rev-vdW-DF2 run on CH3CH2OH on Cl-precovered Rh(111) (6.0 Cl/nm²), 1.01 nm² cell finished: shortest O–Rh bond length between adsorbate and surface = 2.20 Å, C–H bond length in the adsorbate = 1.10 Å, d_C–C of the adsorbed species = 1.51 Å, C–O bond length in the adsorbate = 1.46 Å, O–H bond length in the adsorbate = 0.98 Å